With vdW-DF-cx, we obtain for SrAuSn2 in Cmcm (remark: doubtful: it includes the strain energy of another functional's geometry) a formation energy of -0.59 eV per atom.

With r2SCAN-L, we obtain for L12 VPd3 a formation energy of -0.21 eV per atom.

With HSE06+D3, we obtain for FeN3O3Br in P63mc a computed band gap of 2.50 eV.

Calculations on SmLiO2 in R-3m with PBEsol yield a volume of 15.8 Å³ per atom.

With r2SCAN+rVV10, we obtain for Co3CuSn4 in P3m1 a largest spin moment on one atom of 2.057 μB.

Calculations on Ti3TaC3 in Cmcm with SOGGA yield a computed band gap of 0.00 eV.

Calculations on Mn2N in Pnnm with PBEsol yield a density of states within about 0.2 eV of the Fermi level of 0.786 states/eV per atom, a spin polarisation near the Fermi level of 5.30 % and a largest spin moment on one atom of 1.640 μB. In experiments on Mn2N (orthorhombic, Pbcn), the ordered moment is 1.6 μB (for Mn, 120 K).

Calculations on Sn7S2Se2Te3 in R-3m (+1.2% biaxial strain in the (0001) plane) with r2SCAN yield a lattice constant a of 4.380 Å, a lattice constant c of 72.72 Å, a density of 5.921 g/cm³, a mean distance to the nearest neighbour of 3.031 Å, a shortest distance from S to its first shell of neighbours of 2.953 Å and a longest distance from S to its first shell of neighbours of 2.963 Å.